isotropic Eliashberg theory in r2SCAN gives Zr3Ru2CuIn3 (P-62m) an isotropic Migdal–Eliashberg critical temperature of 0.7 K.
r2SCAN+rVV10 predicts that trigonal Au3BS3 (P-3m1, No. 164) has a magnetic moment of 0.00 μ_B/atom.
DFT (r2SCAN) gives the tetragonal TiNb2C3 (0 0 1) surface (I4_1/amd, No. 141) an E_surf of 1.56 J/m².
DFT (r2SCAN) gives tetragonal TiTcN (P4/mmm, No. 123) an average volume per atom of 11.2 Å^3/atom.
DFT (r2SCAN) gives NbAs (I41md) a magnetic moment of 0.00 μ_B/atom.
DFT (r2SCAN) gives rhombohedral Sc3S4 (R-3m, No. 166) a crystal density of 3.01 g/cm^3, an E_hull (compound itself excluded from the hull) of 114 meV per atom, a cohesive energy Ec of 5.50 eV/atom and a total density of states (TDOS) at EF of 0.28 per eV per atom.
DFT (r2SCAN) gives rhombohedral Ca3ZnAl6O13 (R3m, No. 160) a shear modulus of elasticity of 36 GPa and a Young modulus of 97 GPa.
DFT (r2SCAN) predicts that rhombohedral Ti3NbN4 (R-3m, No. 166) has a magnetic moment of 0.00 μ_B/atom.